When Hf2Sc2O7 [No. 20] is calculated with HSE06, the total magnetic moment per atom is 0.0 μB per atom.
We ran r2SCAN+U on lithium orthomolybdate (Li2MoO4) [No. 227] and found that its total magnetic moment per atom is 0.0 μB per atom.
When Zr3Li2N4 [No. 156] is calculated with r²SCAN, the total magnetic moment per atom is 0.0 μB per atom.
We ran r2SCAN+rVV10 on In2HgSe2S2 [No. 216] and found that its total magnetic moment per atom is 0.0 μB per atom.
We ran r²SCAN on BaSr4Zn2TiN6 [P4/nmm] and found that its total magnetic moment per atom is 0.0 μB per atom.
We ran HSEsol on GaMg8Ag15Si8Se32 [No. 81] and found that its total magnetic moment per atom is 0.0 μB per atom.
When rhombohedral CuLaO3 is calculated with r2SCAN+U, the total magnetic moment per atom is 0.0 μB per atom.
When CuAl2O3(OH) [P21/m] is calculated with r2SCAN+D4, the total magnetic moment per atom is 0.0 μB per atom.